RPBE predicts that a single cobalt adatom on cobalt (0001) with tin on a quarter of the top-layer lattice sites (remark: the added element's arrangement is assumed) has a d$_{min}$(adatom–Co) at the lowest-energy adsorption site of 2.30 Å, an adsorption height at the most stable site, measured from the clean surface's topmost atom of 0.85 Å, a net atomic charge from Bader analysis at the most stable site of 0.00 e and a magnitude of the Hirshfeld atomic spin population N↑ − N↓ of the adatom at the minimum-energy site of 1.95 μ_B.